DFT results

| compound | system | theory | remark | result |
|---|---|---|---|---|
| reaction W((CH3)3CN)2(N(CH3)2)2* → W(CH3C(CH2)(CH3)N)((CH3)3CN)(N(CH3)2)2* + H* on W(110) | - | rev-vdW-DF2 | - | d(C–H) at the transition state for the bond being cleaved 1.51 Å; magnitude of the imaginary frequency at the transition state in the rigid-slab approximation 1132 cm⁻¹; net Bader charge of the adsorbate at the transition state -1.55 e; zero-point vibrational energy correction to the forward reaction barrier -0.16 eV |
| surface reaction CH3C(O)O_ads → CH2C(O)O_ads + H_ads on single-crystal Mo(321) | - | rev-vdW-DF2 | - | d(C–H) at the transition state for the bond being cleaved 1.41 Å; magnitude of the imaginary frequency at the transition state in the rigid-slab approximation 939 cm⁻¹; net Bader charge of the adsorbate at the transition state -1.37 e; zero-point vibrational energy correction to the forward reaction barrier -0.18 eV |
| reaction Ir(EtCp)(cod)* → Ir(cyclo[C(CHCH3)CHCHCHCH])(cod)* + H* on Al/Ir-terminated IrAl(110) | cod: 1,5-cyclooctadiene | rev-vdW-DF2 | - | d(C–H) at the transition state for the bond being cleaved 1.51 Å; magnitude of the imaginary frequency at the transition state in the rigid-slab approximation 771 cm⁻¹; net Bader charge of the adsorbate at the transition state 0.06 e; zero-point vibrational energy correction to the forward reaction barrier -0.10 eV |
| surface reaction CHNH2_ads → CNH2_ads + H_ads on single-crystal Co(0001) | - | rev-vdW-DF2 | the program warned about an electronic state | d(C–H) at the transition state for the bond being cleaved 1.43 Å; magnitude of the imaginary frequency at the transition state in the rigid-slab approximation 532 cm⁻¹; net Bader charge of the adsorbate at the transition state -0.29 e; zero-point vibrational energy correction to the forward reaction barrier -0.13 eV |
| the reaction CH3NC(CH3)O* → CH3C(O)NCH2* + H* on Ir(111) | - | rev-vdW-DF2 | - | d(C–H) at the transition state for the bond being cleaved 1.49 Å; magnitude of the imaginary frequency at the transition state in the rigid-slab approximation 753 cm⁻¹; net Bader charge of the adsorbate at the transition state -0.31 e; zero-point vibrational energy correction to the forward reaction barrier -0.15 eV |
| CH3N(C)CH2CN(CH2)CH3* + O* → CH3N(C)CH2CN(CH)CH3* + OH* step on the (111) surface of Ni | - | rev-vdW-DF2 | - | d(C–H) at the transition state for the bond being cleaved 1.42 Å; H–O distance in the transition state, forming bond 1.31 Å; magnitude of the imaginary frequency at the transition state in the rigid-slab approximation 1591 cm⁻¹; net Bader charge of the adsorbate at the transition state -1.39 e; zero-point vibrational energy correction to the forward reaction barrier -0.17 eV |
| CH2CHCH2(ads) → CH2CHCH(ads) + H(ads) on NiAl(110) with mixed Al/Ni termination | - | rev-vdW-DF2 | - | d(C–H) at the transition state for the bond being cleaved 1.79 Å; magnitude of the imaginary frequency at the transition state in the rigid-slab approximation 688 cm⁻¹; net Bader charge of the adsorbate at the transition state -1.25 e; zero-point vibrational energy correction to the forward reaction barrier -0.17 eV |
| reaction acac* → CH3C(O)CHC(CH2)O* + H* on Si-terminated NiSi2(111) | acac: acetylacetonate | rev-vdW-DF2 | - | d(C–H) at the transition state for the bond being cleaved 1.57 Å; magnitude of the imaginary frequency at the transition state in the rigid-slab approximation 945 cm⁻¹; net Bader charge of the adsorbate at the transition state -1.69 e; zero-point vibrational energy correction to the forward reaction barrier -0.15 eV |
| CH3OH(ads) → CH2OH(ads) + H(ads) on NiSi(111) with mixed Ni/Si termination | - | rev-vdW-DF2 | - | d(C–H) at the transition state for the bond being cleaved 1.56 Å; magnitude of the imaginary frequency at the transition state in the rigid-slab approximation 1129 cm⁻¹; net Bader charge of the adsorbate at the transition state -0.29 e; zero-point vibrational energy correction to the forward reaction barrier -0.17 eV |
| surface reaction CHCHCHCHCO_ads → CCHCHCHCO_ads + H_ads on single-crystal Rh(111) | - | rev-vdW-DF2 | - | d(C–H) at the transition state for the bond being cleaved 1.56 Å; magnitude of the imaginary frequency at the transition state in the rigid-slab approximation 772 cm⁻¹; net Bader charge of the adsorbate at the transition state -0.65 e; zero-point vibrational energy correction to the forward reaction barrier -0.15 eV |
| the reaction CH2C(C)C* + O* → CHC(C)C* + OH* on Ru(10-15) | - | rev-vdW-DF2 | - | d(C–H) at the transition state for the bond being cleaved 1.51 Å; H–O distance in the transition state, forming bond 1.15 Å; magnitude of the imaginary frequency at the transition state in the rigid-slab approximation 1253 cm⁻¹; net Bader charge of the adsorbate at the transition state -1.73 e; zero-point vibrational energy correction to the forward reaction barrier -0.17 eV |
| CHCO* + O* → CCO* + OH* step on the (111) surface of Cu | - | rev-vdW-DF2 | - | d(C–H) at the transition state for the bond being cleaved 1.34 Å; H–O distance in the transition state, forming bond 1.32 Å; magnitude of the imaginary frequency at the transition state in the rigid-slab approximation 1308 cm⁻¹; net Bader charge of the adsorbate at the transition state -1.29 e; zero-point vibrational energy correction to the forward reaction barrier -0.12 eV |
| reaction Ru(Me-amd)2(CO)2* → Ru(CH3NC(CH3)NCH2)(Me-amd)(CO)2* + H* on Al-terminated RuAl(100) | Me-amd: N,N'-dimethylacetamidinate | rev-vdW-DF2 | - | d(C–H) at the transition state for the bond being cleaved 1.48 Å; magnitude of the imaginary frequency at the transition state in the rigid-slab approximation 1355 cm⁻¹; net Bader charge of the adsorbate at the transition state -2.71 e; zero-point vibrational energy correction to the forward reaction barrier -0.18 eV |
| CH2NH(ads) → CHNH(ads) + H(ads) on Al3Sc(111) with mixed Al/Sc termination | - | rev-vdW-DF2 | - | d(C–H) at the transition state for the bond being cleaved 1.64 Å; magnitude of the imaginary frequency at the transition state in the rigid-slab approximation 849 cm⁻¹; net Bader charge of the adsorbate at the transition state -1.79 e; zero-point vibrational energy correction to the forward reaction barrier -0.13 eV |
| reaction (MeCp)* → cyclo[C(CH2)CHCHCHCH]* + H* on Sc/Si-terminated ScSi(010) (axes c < a < b) | - | rev-vdW-DF2 | - | d(C–H) at the transition state for the bond being cleaved 1.69 Å; magnitude of the imaginary frequency at the transition state in the rigid-slab approximation 975 cm⁻¹; net Bader charge of the adsorbate at the transition state -1.27 e; zero-point vibrational energy correction to the forward reaction barrier -0.20 eV |
| H atom transfer from adsorbed CH3 to the Al-terminated Al3Ti(110) surface, leaving CH2* | - | rev-vdW-DF2 | - | d(C–H) at the transition state for the bond being cleaved 1.68 Å; magnitude of the imaginary frequency at the transition state in the rigid-slab approximation 880 cm⁻¹; net Bader charge of the adsorbate at the transition state -1.71 e; zero-point vibrational energy correction to the forward reaction barrier -0.19 eV |
| CHCHC* dissociation to CCHC* + H* over Si-terminated TiSi(210) (lattice constants b < c < a) | - | rev-vdW-DF2 | - | d(C–H) at the transition state for the bond being cleaved 1.63 Å; magnitude of the imaginary frequency at the transition state in the rigid-slab approximation 1022 cm⁻¹; net Bader charge of the adsorbate at the transition state -2.38 e; zero-point vibrational energy correction to the forward reaction barrier -0.16 eV |
| transfer of one hydrogen atom from adsorbed HCN to the Mo/N-terminated β-Mo2N(001) surface to leave adsorbed CN | - | rev-vdW-DF2 | - | d(C–H) at the transition state for the bond being cleaved 1.55 Å; magnitude of the imaginary frequency at the transition state in the rigid-slab approximation 745 cm⁻¹; net Bader charge of the adsorbate at the transition state -1.29 e; zero-point vibrational energy correction to the forward reaction barrier -0.10 eV |
| H atom transfer from adsorbed CH3NH to the Al-terminated Al3Ta(110) surface, leaving CH2NH* | - | rev-vdW-DF2 | - | d(C–H) at the transition state for the bond being cleaved 1.53 Å; magnitude of the imaginary frequency at the transition state in the rigid-slab approximation 916 cm⁻¹; net Bader charge of the adsorbate at the transition state -1.66 e; zero-point vibrational energy correction to the forward reaction barrier -0.18 eV |
| H elimination from cyclo[CH2CH2CHCHCH]* to give CpH* and H* on the Co/Si-terminated (110) facet of CoSi2 | - | rev-vdW-DF2 | the barrier may be too low, as DFT didn't follow the whole path | d(C–H) at the transition state for the bond being cleaved 1.58 Å; magnitude of the imaginary frequency at the transition state in the rigid-slab approximation 672 cm⁻¹; net Bader charge of the adsorbate at the transition state -1.28 e; zero-point vibrational energy correction to the forward reaction barrier -0.16 eV |
| CH2OH(ads) → CHOH(ads) + H(ads) on ε-TaN(10-11) (N termination) | - | rev-vdW-DF2 | - | d(C–H) at the transition state for the bond being cleaved 1.52 Å; magnitude of the imaginary frequency at the transition state in the rigid-slab approximation 976 cm⁻¹; net Bader charge of the adsorbate at the transition state -0.80 e; zero-point vibrational energy correction to the forward reaction barrier -0.14 eV |
| the reaction cyclo[CH2CH2CH2CH2CH2CH]* → cyclo[CH2CH2CH2CH2CHCH]* + H* on Si-terminated hexagonal MoSi2(10-11) | - | rev-vdW-DF2 | - | d(C–H) at the transition state for the bond being cleaved 1.80 Å; magnitude of the imaginary frequency at the transition state in the rigid-slab approximation 595 cm⁻¹; net Bader charge of the adsorbate at the transition state -0.55 e; zero-point vibrational energy correction to the forward reaction barrier -0.22 eV |